Compound  System  Theory  Remark  Result
adsorbate-free Ge(100) with buckled Ge-Ge dimers in a p(2×2) arrangement  surface Ge atom (bonded to 3 Ge, and to Zr of the adsorbate; 0.4 Å below the adsorbate-free surface's top heavy atom) beside the adsorbed product of the step ZrCp(NMe2)3 → Zr(C5H5)(NMe2)2* + NMe2*, θ = 0.78 nm⁻²  r2SCAN ΔSCF on r2SCAN+rVV10 geometries  its lab check passed, but had no case like this; a 3p hole stands in for the 3d one; the product may have lower forms  Ge 3d5/2 binding energy (referenced to the vacuum level of the adsorbate-free surface, calibrated to one measured line) 33.52 eV; E_B(Ge 3d5/2) − E_B(substrate Ge 3d5/2) -0.28 eV; Ge 3d5/2 CLS in the initial-state approximation, relative to the substrate peak -0.28 eV; Ge 3d5/2 final-state shift vs. the substrate line 0.00 eV
adsorbate-free Pt(111)  Ge atom (in GeH3; bonded to 3 H, and to Pt of the surface) of the adsorbed product of the step GeH4 → GeH3* + H*, θ = 0.94 nm⁻²  RPBE ΔSCF on r2SCAN+rVV10 geometries  its lab check passed, but had no case like this; the program warned about the relaxation's electronic state; a 3p hole stands in for the 3d one; the product may have lower forms  Ge 3d5/2 core-level binding energy (CLBE, Fermi-level reference, aligned to one measured peak) 28.94 eV
Si0.5Ge0.5(100)-(2×1) with the dangling bond of every dimer atom saturated by one H  surface Ge atom (bonded to 2 H and 2 Si; 0.1 Å above the adsorbate-free surface's top heavy atom) beside intact adsorbed NH, θ = 0.82 nm⁻²  r2SCAN ΔSCF on r2SCAN+rVV10 geometries  one random arrangement of the alloy; a 3p hole stands in for the 3d one; at best metastable, as a reacted form is lower; a bond of the surface opens  Ge 3d5/2 binding energy (referenced to the vacuum level of the adsorbate-free surface, calibrated to one measured line) 34.09 eV; E_B(Ge 3d5/2) − E_B(substrate Ge 3d5/2) 0.45 eV; Ge 3d5/2 CLS in the initial-state approximation, relative to the substrate peak 0.00 eV; Ge 3d5/2 final-state shift vs. the substrate line 0.45 eV
bare (-111) surface of monoclinic ZrO2  Ge atom (in Cl3Ge; bonded to 3 Cl, and to O of the surface) of reacted GeCl4 (split into Cl3Ge (on O and Zr) and Cl (on Zr)), θ = 0.75 nm⁻²  PBEsol ΔSCF on r2SCAN+rVV10 geometries  its lab check passed, but had no case like this; a 3p hole stands in for the 3d one; other products may be lower  Ge 3d5/2 binding energy (referenced to the vacuum level of the adsorbate-free surface, calibrated to one measured line) 37.86 eV
pristine TiN(100)  Ge atom (bonded to 4 Cl) of intact adsorbed GeCl4, θ = 0.86 nm⁻²  r2SCAN ΔSCF on r2SCAN+rVV10 geometries  its lab check passed, but had no case like this; partly dissociated, with a bond stretched by over 18%; a 3p hole stands in for the 3d one  Ge 3d5/2 core-level binding energy (CLBE, Fermi-level reference, aligned to one measured peak) 30.77 eV